crystal & space group & system & method & remark & surface energy [J/m2] \\
\hline
Cu3Ge & I4/mmm & (100) surface, 11.0 Å film & HISS & doubtful: it includes the strain energy of another functional's geometry & 1.19 \\
Fe5Co6Al & Immm & (001) surface, 6.0 Å film & r2SCAN & - & 2.85 \\
Ba$_{2}$MgSn$_{6}$ & P$\bar{3}$m1 & (10$\bar{1}$0) surface, 18.0 Å film & r2SCAN & - & 0.39 \\
PdPt$_{2}$Sb$_{2}$ & R$\bar{3}$m & (11$\bar{2}$0) surface, 8.0 Å film & MACE-MPA-0 (machine-learned potential) & - & 0.90 \\